Calculated properties

Sn2SeS (R-3m) by HSE06 → computed band gap 0.00 eV